DFT-r2SCAN predicts that an O vacancy with added 2 H near the interface of amorphous Al2O3 on bixbyite In2O3(001) (5.2 Å into the amorphous Al2O3 from interface 1) (remark: one site in one model; the passivant doesn't stay bonded at the defect; includes a wider rearrangement of the stack; the same calculation in HSE06 missed its lab check) has a +4/+2 transition level above the VBM of bixbyite In2O3 of 1.54 eV.